monoclinic HfO2(-111), initially bare, with 10.7 HCl per nm² added, recoil ejection of HCl from the surface, HCl given 0.4301 eV along the outward surface normal as one unit, without covalent bonds to the substrate, Cl 2.95 Å beneath the top atom, 1.31 nm² cell, T = 0 K, one MD run | r2SCAN molecular dynamics (remark: may be off, as the trajectory didn't conserve energy well) | potential energy change at 292.3 fs 0.24 eV | potential energy change at 347.8 fs 0.26 eV | potential energy change at 406.3 fs 0.27 eV
initially bare W(110) after adding 7.1 Cl per nm², one impact of a neutral 25 eV Ar atom, incident along the normal, aimed at a point 0.1 Å from the highest atom, which is Cl, on a line that passes 0.08 Å from Cl 1.9 Å above the top and 1.30 Å from W 0.1 Å below the top, slab at 0 K, depths below the host's highest atom, negative above it | r2SCAN molecular dynamics (remark: one trajectory, not a mean) | potential energy change at 233.1 fs 9.12 eV | potential energy change at 440.7 fs 8.80 eV
rearranged form of amorphous SiO2 with F, one impact of a neutral 50 eV Ar atom, incident along the normal, on a line that passes 0.56 Å from F 1.4 Å below the top and 0.92 Å from Si 2.3 Å below the top, slab at 0 K, depths below the host's highest atom, negative above it | r2SCAN molecular dynamics (remark: one trajectory, not a mean; a learned potential made the glass) | potential energy change at 29.5 fs 17.60 eV | potential energy change at 41.8 fs 15.39 eV | potential energy change at 70.1 fs 28.39 eV | potential energy change at 119.4 fs 25.18 eV | potential energy change at 189.5 fs 21.54 eV | potential energy change at 251.9 fs 18.12 eV
initially clean Mo(110) surface with N at a coverage of 10.7 × 10¹⁴ cm⁻², recoil ejection of N from the surface, PKA: N with 3 N–Mo bonds to the surface, depth from topmost atom: 0.33 Å, E_PKA = 10.2 eV, direction: outward normal, cell: 0.84 nm², temperature: 0 K, one trajectory | r2SCAN molecular dynamics | potential energy change at 4.63 fs 1.12 eV | potential energy change at 9.69 fs 2.95 eV | potential energy change at 14.42 fs 4.29 eV | potential energy change at 20.76 fs 5.10 eV | potential energy change at 27.67 fs 5.60 eV | potential energy change at 36.48 fs 6.14 eV
(100) face of Si0.5Ge0.5 with a dimer reconstruction of 2×1 periodicity and one chemisorbed hydrogen per dimer atom, recoil ejection of GeH from the surface, COM kick to GeH along the outward normal, E_recoil = 9.832 eV, 3 Ge-Si bonds to slab, group's Ge at depth 1.49 Å from topmost atom, A_cell = 1.22 nm², T = 0 K, one run | r2SCAN molecular dynamics | potential energy change at 113.13 fs 6.76 eV | potential energy change at 141.83 fs 7.02 eV | potential energy change at 176.63 fs 7.18 eV
initially bare Al(100), then modified (added F: 0.8 per nm²), recoil ejection of AlF from the surface, kick along the outward normal to the group AlF as a whole with ligands that it shared with its neighbours, which has 8 Al-Al and 1 F-Al bonds to the surface and whose Al lies 1.16 Å below the highest atom, 1.27 nm² cell at 0 K, one trajectory after a recoil of 3.124 eV | r2SCAN molecular dynamics | potential energy change at 161.05 fs 2.35 eV
GaN(0001), with three Cl for every four top Ga atoms, one impact of a neutral 35 eV Ar atom, incident along the normal, aimed at a point 0.1 Å from the highest atom, which is Cl, on a line that passes 0.13 Å from Cl 2.1 Å above the top and 0.40 Å from Ga at the top, slab at 0 K, depths below the host's highest atom, negative above it | r2SCAN molecular dynamics (remark: one trajectory, not a mean) | potential energy change at 51.2 fs 11.33 eV | potential energy change at 70.5 fs 16.08 eV | potential energy change at 91.2 fs 18.34 eV | potential energy change at 110.8 fs 22.29 eV | potential energy change at 130.5 fs 22.46 eV | potential energy change at 171.7 fs 19.59 eV
fluorine-terminated silicon (100) in the 2×1 reconstruction (one F at each end of every dimer), one impact of a neutral 50 eV Ar atom, incident along the surface normal, on a trajectory passing 1.28 Å from the F atom 1.5 Å above the top and 1.26 Å from the Si atom at the top, substrate at 0 K, depth measured down from the topmost host atom, negative above it | r2SCAN molecular dynamics (remark: one trajectory, not a mean) | potential energy change at 0.8 fs -0.01 eV | potential energy change at 5 fs 0.10 eV | potential energy change at 9.2 fs 1.11 eV | potential energy change at 13.5 fs 5.13 eV | potential energy change at 18.1 fs 6.73 eV | potential energy change at 22.9 fs 4.58 eV
m-ZrO2(-111) surface, modified from bare by replacing O with 2 F (3.0 nm⁻²), recoil ejection of Zr from the surface, Zr given 20.15 eV along the outward surface normal, 4 Zr-O and 3 Zr-F bonds to the rest of the surface, Δz = 1.76 Å below the highest atom, 1.33 nm² cell, 0 K, single run | r2SCAN molecular dynamics | potential energy change at 118.5 fs 11.22 eV | potential energy change at 158.9 fs 13.36 eV | potential energy change at 193.16 fs 12.71 eV
fluorinated cubic bixbyite Y2O3(111) with 3.1 bridging F/nm², recoil ejection of O from the surface, PKA: O with 4 O–Y bonds to the surface, depth from topmost atom: 1.78 Å, E_PKA = 12.23 eV, direction: outward normal, cell: 1.94 nm², temperature: 0 K, one trajectory | r2SCAN molecular dynamics | potential energy change at 40.02 fs 8.34 eV | potential energy change at 49.1 fs 8.89 eV | potential energy change at 59.05 fs 9.27 eV | potential energy change at 69.78 fs 9.51 eV
pristine Ge(100) in the p(2×2) asymmetric-dimer structure, one impact of a neutral 15 eV Ar atom, straight down the normal, aimed 1.00 Å off the Ge atom sitting 1.6 Å below the top and 1.57 Å off the Ge atom sitting 3.0 Å below the top, slab at 0 K, depth measured downward from the host's highest atom, negative above | r2SCAN molecular dynamics (remark: one trajectory, not a mean) | potential energy change at 1.3 fs -0.03 eV | potential energy change at 8.9 fs 0.01 eV | potential energy change at 16.6 fs 0.35 eV | potential energy change at 24.4 fs 1.75 eV | potential energy change at 33 fs 5.29 eV | potential energy change at 39.2 fs 7.33 eV
reconstructed a-InGaZnO4 surface with OH, where Br has displaced OH at 6.9 per square nanometre, recoil ejection of ZnBr from the surface, kick along the outward normal to the group ZnBr as a whole with ligands that it shared with its neighbours, which has 2 Zn-O, 1 Zn-Br, 1 Br-In and 1 Br-Zn bonds to the surface and whose Zn lies 1.66 Å below the highest atom, 1.16 nm² cell at 0 K, one trajectory after a recoil of 4.775 eV | r2SCAN molecular dynamics (remark: may be off, as the trajectory didn't conserve energy well; a learned potential made the glass) | potential energy change at 584.03 fs 3.18 eV | potential energy change at 638.02 fs 3.00 eV
reconstructed F-terminated a-Al2O3 surface, one impact of a neutral 15 eV Ar atom, incident along the surface normal, impact point 0.1 Å from the centre of the widest gap among the topmost atoms, path 0.39 Å from Al at 1.4 Å below the top and 1.55 Å from O at 0.9 Å below the top, substrate at 0 K, depths relative to the highest host atom, positive downward | r2SCAN molecular dynamics (remark: one trajectory, not a mean; a learned potential made the glass) | potential energy change at 71.8 fs 7.85 eV | potential energy change at 92.3 fs 8.11 eV | potential energy change at 114.8 fs 6.59 eV | potential energy change at 154.9 fs 6.10 eV | potential energy change at 196.8 fs 5.38 eV
bare TiN(100) slab, one impact of a neutral 50 eV Ar atom, normal impact on a slab at 0 K, aimed 0.1 Å off center in the widest gap between top atoms, with top N atoms 1.40 and 1.58 Å off the incident axis, signed depth from the topmost host atom, negative outward | r2SCAN molecular dynamics (remark: one trajectory, not a mean) | potential energy change at 29.7 fs 22.42 eV | potential energy change at 94.5 fs 34.60 eV | potential energy change at 137.8 fs 21.99 eV | potential energy change at 159.8 fs 15.44 eV | potential energy change at 190.6 fs 14.02 eV | potential energy change at 232.2 fs 15.64 eV
free h-BN monolayer in vacuum, one impact of a neutral 25 eV Ar atom, incident along the normal, aimed at a point 0.1 Å from the middle of the widest gap between the top atoms, on a line that passes 1.35 Å from N at the top and 1.38 Å from B at the top, slab at 0 K, depths below the host's highest atom, negative above it | r2SCAN molecular dynamics (remark: one trajectory, not a mean) | potential energy change at 1.2 fs -0.02 eV | potential energy change at 7.1 fs 0.31 eV | potential energy change at 13 fs 2.70 eV | potential energy change at 20.6 fs 11.67 eV | potential energy change at 22 fs 13.08 eV | potential energy change at 49.1 fs 12.98 eV
ZnO(10-10) (wurtzite), bare then modified, O ⟶ 2 F at 6.0 nm⁻², recoil ejection of ZnF from the surface, single trajectory, E_recoil = 12.09 eV, ZnF with its bridging ligands kicked collectively along the outward normal, 1 Zn–O + 2 Zn–F + 1 F–Zn bonds to the surface, Zn depth 0.75 Å below the top atom, cell area 1.34 nm², 0 K | r2SCAN molecular dynamics (remark: may be off, as the trajectory didn't conserve energy well) | potential energy change at 95.9 fs 6.38 eV | potential energy change at 121.77 fs 7.10 eV | potential energy change at 156.18 fs 7.60 eV